{"formula": "trigonal VSeTe", "sg": "P3m1, no. 156", "xc": "r2SCAN meta-GGA", "D(E) averaged from about 0.2 eV below to about 0.2 eV above E_F [states/eV per atom]": 0.640, "Fermi velocity averaged over the Fermi surface [10⁵ m/s]": 2.149, "spin polarization near the Fermi level [%]": 78.70, "max. atomic spin moment m_s [μB]": 1.469}
{"formula": "tetragonal ZrIn₃", "sg": "I4/mmm, no. 139", "xc": "HSE06 hybrid DFT", "D(E) averaged from about 0.2 eV below to about 0.2 eV above E_F [states/eV per atom]": 0.286, "Fermi velocity averaged over the Fermi surface [10⁵ m/s]": 7.963}
{"formula": "rhombohedral KReBr₆", "sg": "R3̄, no. 148", "case": "-1% biaxial strain in the (0001) plane", "xc": "r2SCAN meta-GGA", "D(E) averaged from about 0.2 eV below to about 0.2 eV above E_F [states/eV per atom]": 0.506, "spin polarization near the Fermi level [%]": 99.97, "max. atomic spin moment m_s [μB]": 1.792, "E_strained − E_unstrained [meV atom⁻¹]": 0.670, "mean in-plane stress (negative in compression) [GPa]": -0.259}
{"formula": "Cu3Ge", "sg": "Pm-3m", "case": "+1.5% shear strain between [001] and [110]", "xc": "DFT (PBEsol)", "D(E) averaged from about 0.2 eV below to about 0.2 eV above E_F [states/eV per atom]": 0.310, "Fermi velocity averaged over the Fermi surface [10⁵ m/s]": 9.808, "E_strained − E_unstrained [meV atom⁻¹]": 0.637, "shearing stress (τ) [GPa]": 1.077}
{"formula": "orthorhombic HgSnSeTe", "sg": "Amm2, no. 38", "xc": "r2SCAN+rVV10", "D(E) averaged from about 0.2 eV below to about 0.2 eV above E_F [states/eV per atom]": 0.344, "Fermi velocity averaged over the Fermi surface [10⁵ m/s]": 10.38}
{"formula": "tetragonal Au₄MnTe₄", "sg": "I4̄2m, no. 121", "xc": "AM05", "D(E) averaged from about 0.2 eV below to about 0.2 eV above E_F [states/eV per atom]": 0.424, "spin polarization near the Fermi level [%]": 29.14, "max. atomic spin moment m_s [μB]": 3.879}
{"formula": "trigonal TaNb₂CN₂", "sg": "P3m1, no. 156", "case": "on the lattice of TaW2CN2", "xc": "MS2", "D(E) averaged from about 0.2 eV below to about 0.2 eV above E_F [states/eV per atom]": 0.375}
{"formula": "tetragonal FeRhCo₂", "sg": "P4/mmm, no. 123", "xc": "HSE06 hybrid DFT", "D(E) averaged from about 0.2 eV below to about 0.2 eV above E_F [states/eV per atom]": 0.284, "spin polarization near the Fermi level [%]": -51.03, "max. atomic spin moment m_s [μB]": 3.409}
{"formula": "tetragonal Co₂NiGa", "sg": "P4/mmm, no. 123", "xc": "GAM", "D(E) averaged from about 0.2 eV below to about 0.2 eV above E_F [states/eV per atom]": 1.394, "Fermi velocity averaged over the Fermi surface [10⁵ m/s]": 1.718, "spin polarization near the Fermi level [%]": -74.49, "max. atomic spin moment m_s [μB]": 1.672}
{"formula": "orthorhombic VMoB₂", "sg": "Amm2, no. 38", "xc": "optB88-vdW", "D(E) averaged from about 0.2 eV below to about 0.2 eV above E_F [states/eV per atom]": 0.464, "Fermi velocity averaged over the Fermi surface [10⁵ m/s]": 4.448}
{"formula": "trigonal NiPd₃InBi", "sg": "P3m1, no. 156", "xc": "DFT-LDA", "D(E) averaged from about 0.2 eV below to about 0.2 eV above E_F [states/eV per atom]": 0.582}
{"formula": "Li2CuIn", "sg": "F-43m", "case": "on the lattice of Li2AgIn", "xc": "r2SCAN meta-GGA", "D(E) averaged from about 0.2 eV below to about 0.2 eV above E_F [states/eV per atom]": 0.336, "Fermi velocity averaged over the Fermi surface [10⁵ m/s]": 9.879}